With band alignment in G0W0 (on r2SCAN's bands), we obtain for the (100) surface of MgAl2O4 spinel (Fd-3m) (atoms: as cut) (remark: a learned potential puts a cut that couldn't be used 0.15 J/m² lower) a quasiparticle ionisation energy (IE) from G_0W_0 of 6.78 eV and a G0W0 electron affinity of -2.04 eV. Calculations on interstitial H in RbLiCl2 (Cmcm) with the study of a defect (r2SCAN, against HSE06's band edges) yield a defect formation energy E<sub>f</sub> (E<sub>F</sub> at midgap, most favorable chemical potentials) of 2.16 eV. With r²SCAN, we obtain for a (011) slab of BaY<sub>4</sub>Si<sub>5</sub>O<sub>17</sub> (P2<sub>1</sub>/m, monoclinic) a γ<sub>surf</sub> of 1.3 J m-2. Calculations on Zn(IO<sub>3</sub>)<sub>2</sub> (P2<sub>1</sub>, monoclinic) with HSE yield a formation energy of -0.5 eV per atom.